formula; symmetry; system; theory; remark; result
alpha-aluminum(III) oxide; -; substitutional Tc on the Al site (TcAl), charge -1, spin 1/2, about C3 symmetry, nucleus: Al with 6 O at 1.84 to 2.02 Å, 2.76 Å from the atom with the most spin, mean of 3 alike; DFT-HSE06; the isotropic part lacks core polarization; "principal ²⁷Al hyperfine coupling of smallest magnitude 0.67 MHz; intermediate-magnitude principal component of A(²⁷Al) 0.77 MHz; largest-magnitude principal value of the ²⁷Al hyperfine tensor 2.77 MHz"
bilayer of HfSSe (S-Hf-Se from the bottom) on HfSSe (Se-Hf-S from the bottom) in AcB AcB stacking; -; stacking notation starts at the bottom, capitals mark anions; rev-vdW-DF2; not checked against measurements; "rigid-layer shear mode frequency 15.2 cm⁻¹; interlayer breathing mode of rigid layers 30.2 cm⁻¹"
adsorbate-free Rh(111); -; "Cl atom (bonded to W, and to 2 Rh of the surface; one of 2 alike) of intact adsorbed WCl5, adsorbed at an areal density of 1.01/nm²"; r2SCAN ΔSCF on r2SCAN+rVV10 geometries; "its lab check passed, but had no case like this; includes a rearrangement of the slab; may be in another magnetic state; at best metastable, as a reacted form is lower"; Cl 2p3/2 core-level binding energy relative to EF (calibrated against one experimental peak) 198.49 eV
bixbyite dysprosium sesquioxide; -; substitutional Sc on the Dy site (ScDy), site 8a, first coordination shell 6 × O, average site–O distance 2.28 Å; DFT-r2SCAN; this charge state isn't settled; net atomic charge of Sc from Bader analysis, defect charge state +2 2.11 e
a-Ga-Zn-O (cation ratio Ga:Zn = 2:1); -; "Zn atom (bonded to 4 O; 3.27 Å from the defect) at an O vacancy (charge 0; the missing O was bonded to 3 Ga; nearest metals Ga at 1.4 Å, Ga at 2.2 Å, Ga at 2.8 Å, Zn at 3.3 Å and Ga at 3.3 Å)"; DFT-r2SCAN; "not checked against measurements; a learned potential made the glass; with the core hole its sign may differ"; "initial-state zinc 1s core-electron binding energy minus its mean value in the film without defects 0.09 eV; defect-induced initial-state shift in the Zn 1s binding energy of the same atom 0.03 eV"
amorphous multicomponent oxide with In, Ga and Zn cations in a mole ratio of 4:1:1; -; "In atom (bonded to 5 O; 3.12 Å from the defect) at interstitial H (charge +1; as a hydroxyl; nearest metals Zn at 2.4 Å, Ga at 2.5 Å, In at 2.6 Å, In at 2.8 Å and In at 2.9 Å)"; DFT-r2SCAN; "such values missed their lab check, which had only other elements; a learned potential made the glass"; "C_Q (e²qQ/h) of ¹¹⁵In 105 MHz; ηQ 0.71"
alpha-gallium mononitride; -; Ge-vacancy pair (GeGa–VGa), total magnetic moment 2 μB for q = 0 and 1 μB for q = -1; DFT-HSE06; -; "ΔQ in the one-dimensional configuration coordinate diagram (0/-1) 1.66 amu^½ Å; maximum displacement of any atom between the q = 0 and q = -1 geometries 0.11 angstrom"
vacancy-compensated Be-doped Pca2₁ Hf0.5Zr0.5O2, Be on 3.12% of cation sites and vacancies on 1.56% of O sites; -; (111) film under 0% biaxial strain, one quasirandom Zr16Hf15BeO63 supercell, lowest of the unconstrained polarization-reversal paths found, 32 f.u. reversed; DFT-PBEsol; not checked against measurements; ferroelectric switching barrier 28.5 meV per formula unit
a-In-Zn-O (cation ratio In:Zn = 1:2); -; "Zn atom (neighbours O at 1.99, 2.00, 2.04, 2.10 and 2.29 Å; nearest metal Zn at 2.57 Å), non-defective cell, melt-quench realization 6"; HSE06 ΔSCF on r2SCAN geometries; "not checked against measurements; a learned potential made the glass"; Zn 2p chemical shift in binding energy, referenced to the average of all Zn sites in the defect-free film -0.01 eV
diamond cubic elemental silicon; Fd-3m; In-Sb pair (InSi–SbSi), lowest formation energy configuration for each q; DD-r2SCAN; -; "lowest eigenvalue of the elastic dipole tensor in charge state 0 (positive for lattice expansion) 12.9 eV; intermediate eigenvalue of the elastic dipole tensor in charge state 0 (positive for lattice expansion) 14.4 eV; P1 in the 0 charge state (elastic dipole principal values ordered P1 ≥ P2 ≥ P3, positive for dilatation of the crystal) 14.4 eV"
aqueous-phase reaction of OH⁻ with Ge(GeH3)2F-GeH3 (Ge cluster model) that breaks the Ge-Ge bond; -; 3 added explicit waters, c(etchant) = 1 mol/L, along the associative path; r2SCAN-D4/SMD//B3LYP-D4; "this method missed its lab check; no saddle was found, so a constrained structure stands in for it"; "ΔG of TS1 for Ge-O bond formation at 25 °C with respect to the separate reactants 28.1 kJ/mol; Gibbs energy change from the separated reactants to transition state 2 (Ge–Ge bond scission) at 25 °C 70.9 kJ/mol"
zinc-blende InP; F-43m; N on P's site next to Si on In's site, charge +1, C3v symmetry, local vibrational mode: the 2nd highest of 6, 2-fold degenerate; DFT-r2SCAN; -; "kinetic energy distribution (KED) fraction for the Si atom in the defect 0.45; kinetic energy distribution (KED) fraction for the N atom in the defect 0.40; squared amplitude of the normalized mass-weighted eigenvector on a P atom 2.37 Å from the defect Si, largest of 3 such values 0.04; mode KE fraction on one P at 2.37 Å from defect Si (2nd highest of 3 values) 0.04; fraction of the mode's kinetic energy on a P atom 2.37 Å from the defect's Si atom (3rd largest fraction among 3 such atoms) 0.03"
MoF6* dissociation to MoF5* + F* on Al/Mo(110) with 14.3 Al atoms/nm²; -; surface cell area 1.12 nm²; r2SCAN+rVV10//rev-vdW-DF2; "the same calculation in rev-vdW-DF2 missed its lab check on clean surfaces' barriers; an adsorbed state may be short-lived; the saddle is mainly another motion than the bond's breaking"; energy barrier for the surface reaction from the adsorbed initial state 0.56 eV
AP-stacked bilayer CdI2 along the sliding path from AbC AcB to AbC BaC; -; stacking notation starts at the bottom, capitals mark anions; optB86b-vdW; "not checked against measurements; sensitive to the choice of valence shells"; "shear-type domain boundary energy (Frenkel-Kontorova) 0.422 eV/nm; Frenkel-Kontorova tensile soliton energy 0.727 eV/nm; FK-model width of a tensile domain boundary 4.78 nm"
amorphous multicomponent oxide with In, Ga and Zn cations in a mole ratio of 2:3:1; -; "Zn atom (bonded to 4 O; 3.01 Å from the defect) at an O vacancy with one H 2.9 Å away (charge -1; as H on metal; the missing O was bonded to 1 In and 2 Ga; the metals nearest to the vacant site are Ga at 1.4 Å, Ga at 1.6 Å, In at 2.2 Å, Ga at 2.8 Å and Ga at 3.5 Å)"; DFT-r2SCAN; "such values missed their lab check; a learned potential made the glass; metals trap two of the electrons, and in HSE06 such forms are almost never as stable as charge +1"; "⁶⁷Zn quadrupole coupling constant (C_Q) -26.5 MHz; ηQ 0.63"
S on O's site near the interface of amorphous HfO2 on monolayer MoS2; -; 0.9 Å into the amorphous HfO2 from interface 2, at a site bonded to 3 Hf, Fermi level at the VBM of monolayer MoS2, against orthorhombic S8 and O2 molecules; r2SCAN+rVV10; "one site in one model; includes a wider rearrangement of the stack; not converged with the cell's size; not checked against measurements"; "E_f (q = +4) -0.46 eV; E_f (q = +3) 0.66 eV"
N on O's site near the interface of amorphous SiO2 on amorphous InGaZnO4; -; 1.3 Å into the amorphous InGaZnO4 from interface 1; HISS; "one site in one model; shallow levels aren't counted; includes a wider rearrangement of the stack; a more oxidized form may be more stable"; "stable charge state at the VBM of amorphous InGaZnO4 5 e; stable charge state at the CBM of amorphous InGaZnO4 -1 e"
gaseous Fe(CO)4(N2); -; name: tetracarbonyl(dinitrogen)iron; ωB97M-V//ωB97X-D3(BJ); "not checked against measurements; far from the other functionals; the double hybrid and the other functionals disagree"; adiabatic ionization energy 6.90 eV
hydroxylated monoclinic HfO2(-111), with 2.3 terminal OH and 2.3 bridging OH per nm²; -; "surface Hf atom (bonded to 6 O, and to O of the adsorbate; 1.8 Å below the adsorbate-free surface's top heavy atom) beside intact adsorbed tBuOH, coverage 0.76 per nm²"; r2SCAN ΔSCF on r2SCAN+rVV10 geometries; "its lab check passed, but had no case like this; less sure for a transition metal in a compound"; "binding energy offset of the hafnium 4f7/2 photoemission peak from the substrate's own peak 0.24 eV; initial-state contribution to the Hf 4f7/2 core-level shift relative to the substrate peak 0.19 eV; Hf 4f7/2 XPS shift due to final-state effects, measured from the substrate's own peak 0.05 eV"
a-In-Ga-O (cation ratio In:Ga = 1:1); -; O atom (bonded to 3 In at 2.07 to 2.09 Å), non-defective cell, melt-quench realization 8; HSE06 on r2SCAN geometries; "such values missed their lab check; a learned potential made the glass"; ¹⁷O C_Q 5.59 MHz
carbon; Fd-3m; Al-Be pair (AlC–BeC), charge +1, spin 1, about C3v symmetry, nucleus: C with 4 C at 1.53 to 1.55 Å, 2.42 Å from the atom with the most spin, mean of 3 alike; PBEsol on HSE06 geometries; -; "isotropic ¹³C hyperfine coupling constant 4.95 MHz; b(¹³C) (where A∥ = a + 2b) 1.80 MHz; N↑ − N↓ in the atom's Voronoi cell 0.025 electrons"
orthorhombic Hf0.5Zr0.5O2(100) on amorphous SiO2; -; "O atom (bonded to 1 Si at 1.65 Å, 1 Hf at 2.08 Å and 1 Zr at 2.31 Å; 3.2 Å from the defect's centre; 0.9 Å into the orthorhombic Hf0.5Zr0.5O2 from the interface) at an O vacancy (charge +2; 1.9 Å into the amorphous SiO2 from the interface) in a stack"; PBEsol ΔSCF on HSE06 geometries; "atoms' shifts narrowly missed their lab check; one small model of the interface; the alloy is an ordered stand-in; includes a wider rearrangement of the stack; atoms move off their sites; the defect has rebonded away from its first site"; "O 1s core-level shift relative to the same atom in the defect-free structure 1.30 eV; initial-state component of the O 1s CLS vs. the same atom in the defect-free cell 0.68 eV; final-state contribution to the O 1s core-level shift relative to the same atom without the defect 0.62 eV"
β-Ga2O3(-201) capped with amorphous Al2O3; -; "O vacancy with added 2 F (charge 0; 0.9 Å into the amorphous Al2O3 from the interface; nearest its centre are F at 0.9 Å, F at 1.3 Å and Al at 1.6 Å) in a stack"; PBEsol on HSE06 geometries; "atoms' shifts narrowly missed their lab check; one small model of the interface; the glass has partly ordered"; "initial-state shift in the 2p binding energy of one aluminum atom caused by the defect centered 2.8 Å away 0.18 eV; change in O 1s binding energy on introducing the defect (initial-state model, 3-atom average at 2.9 Å from the defect centre) 0.04 eV; initial-state shift in the 1s binding energy of one oxygen atom caused by the defect centered 3.0 Å away -0.32 eV; defect-induced O 1s core-level binding energy shift (initial-state approximation, single atom at 3.2 Å from the defect centre, 3rd highest in value of 3 groups there) -0.35 eV; defect-induced ΔEB(O 1s) (initial state, one atom 3.2 Å from the defect center, 2nd highest of 3 distinct values there) -0.09 eV; defect-induced O 1s core-level binding energy shift (initial-state approximation, single atom at 3.2 Å from the defect centre, highest-valued of 3 groups there) 0.09 eV"
gas-phase conversion of SiHCl(CH3)2 to SiHCl2CH3 via protonolysis by HCl with release of CH4; -; -; transition-state theory with Eckart tunneling on CCSD(T)//ωB97X-D3(BJ); the same calculation in ωB97M-V missed its lab check on rates; "log10 of the high-pressure-limit rate constant (cm³ molecule⁻¹ s⁻¹) at 100 °C -37.0; log10 of the high-pressure-limit rate constant (cm³ molecule⁻¹ s⁻¹) at 200 °C -32.0; log10 of the high-pressure-limit rate constant (cm³ molecule⁻¹ s⁻¹) at 300 °C -28.7; log10 of the high-pressure-limit rate constant (cm³ molecule⁻¹ s⁻¹) at 400 °C -26.4"
zircon-type hafnium(IV) silicate; -; Al-vacancy pair (AlSi–VO), lowest formation energy configuration for each q; DFT-HSE06; "the pair may not be bound; not checked against measurements"; "lowest principal value of the elastic dipole tensor for q = -1, EF = E_VBM (positive = expansive) -2.1 eV; intermediate principal double-force moment of the defect (elastic dipole, positive = expansive), charge -1, Fermi level at the top of the valence band 1.5 eV; largest principal elastic dipole component, q = -1, Fermi level referenced to and set at the VBM (positive sign for lattice dilation) 5.9 eV"
zincblende ZnO with 2.08% Sn and 2.08% charge-compensating vacancies on the cation sublattice; -; relaxed lattice parameters and positions (zero stress), one Zn46SnO48 SQS, no configurational averaging; DFT-PBEsol; not checked against measurements; energy difference from the wurtzite phase, E − E_wurtzite 23.0 meV per formula unit
O_i near the a-ZrO2/a-Al2O3 interface; -; distance to interface 2 = 5.1 Å, in a-Al2O3, CN(O) = 2 at q = +2, CN(Al) = 3 at q = -2; DFT-HSE06; "one site in one model; the defect moves or rebonds away from this site"; "total spin moment in charge state 0 0.00 μ_B; nearest-neighbor distance of the O atom, to Al, charge state 0 1.798 angstrom; IAO-based partial atomic charge on O at total charge 0 -0.89 e"
bare NiSi(010), in the setting Pnma, whose b is the shortest axis; -; S atom (bonded to 2 O, and to Ni of the surface) of intact adsorbed SO2, coverage 0.89 per nm²; RPBE ΔSCF on r2SCAN+rVV10 geometries; "its lab check passed, but had no case like this; the thin slab distorts; the surface is metastable, as it has a lower form"; S 2p3/2 core-level binding energy relative to EF (calibrated against one experimental peak) 164.68 eV
hydrolytic Si–F bond cleavage by aqueous acid (H3O⁺) in the Si(SiH3)3–F cluster model of halogen-etched Si; -; 4 added explicit waters, c(etchant) = 1 mol/L, along the associative path; ωB97M-V/SMD//B3LYP-D4; "this method missed its lab check; probably too high, as the hydronium must stay beside the bond"; "electronic complexation energy (reactant complex minus separated reactants) -32.8 kJ/mol; electronic energy change on forming the intermediate adduct from the isolated reactants 2.0 kJ/mol; relative electronic energy of transition state 2 (Si-F scission and H transfer, separated reactants as zero) 16.8 kJ/mol; product complex (PC) electronic energy relative to infinitely separated reactants -6.2 kJ/mol"
reaction Sc(acac)3* → Sc(acac)2* + acac* on Al/Sc-terminated Al3Sc(111) precovered with 15.3 Al per nm²; -; 2.03 nm² cell, acac: acetylacetonate; rev-vdW-DF2; "the barrier may be far too high, as the path may not begin at the reactant's lowest pose; the surface itself rearranges; DFT didn't follow the whole path"; "scandium-oxygen distance in the activated complex (bond being broken) 2.19 angstrom; imaginary frequency of the transition state (magnitude, rigid slab) 51 cm⁻¹; net Bader charge of the adsorbate at the transition state -1.21 e; E_ZPE(TS) − E_ZPE(IS) -0.06 eV"
near-interface Ga_As in an Al2O3/GaAs(001) stack with an As-terminated GaAs surface; -; 1.5 Å into the GaAs from interface 2, the lower As-terminated (001) face of GaAs against Al2O3, at a site bonded to 1 Al + 1 As + 2 Ga; TASK; "one site in one model; includes a wider rearrangement of the stack; not converged with the cell's size; the same calculation in HSE06 missed its lab check"; E(+2/0) − EV, with EV of GaAs 0.08 eV
the product complex of the gas-phase protolysis WBr5 + HN(CH3)2 → W(N(CH3)2)Br4 + HBr; -; doublet; r2SCAN-D4//ωB97X-D3(BJ); "not checked against measurements; strong spin-orbit coupling is left out"; enthalpy change from the free reactants at 298 K -27.3 kJ/mol